First-principles data

Task: estimate the r2SCAN+rVV10 result for the etch step (*O)3SiF + HF(g) + H2O(g) → (*O)2SiF2 + *OH + H2O(g) (HF breaking the Si-O back bond, with H2O as the proton's relay) on non-crystalline SiO$_{2}$ with free OH at an areal density of 1.4 nm⁻² (reacting Si: initial d(Si-F) = 1.58 Å, d(Si-O) = 1.63, 1.63, 1.65 Å, 1.65 Å bond broken, 1.45 nm² supercell) (remark: one patch of a glass that a learned potential made; one site of one small amorphous model; the surface is metastable, as it has a lower form).
Answer: highest occupied orbital energy of the initial slab on the absolute vacuum scale -8.04 eV and energy of the lowest unoccupied state of the initial slab, referenced to vacuum -2.21 eV